Computed values

compound, symmetry, system, functional, remark, result
intermetallic Ta2Ru, P4/mmm, -, DFT-LDA, -, electronic DOS in a window of about ±0.2 eV centered on the Fermi energy 0.834 states/eV per atom
InGaAl4Sb6 (indium gallium aluminum antimonide), P1, "neutral Sb antisite on the Al site (Sb_Al) (site 2 of 4), 24-atom cell, from the pure elements", mBEEF, doubtful: it includes the strain energy of another functional's geometry, formation enthalpy 1.89 eV